Compound  System  Functional  CQ(¹¹B) [MHz]  Atomic spin population (Voronoi partitioning) [electrons]
c-BN  C_N–V_B center, charge -1, spin 1/2, about Cs symmetry, nucleus: B with 4 N at 1.52 to 1.59 Å, 1.52 Å from the atom with the most spin, mean of 2 alike, the higher in isotropic coupling's size of 2 such  r2SCAN on HSE06 geometries  -0.60  -0.006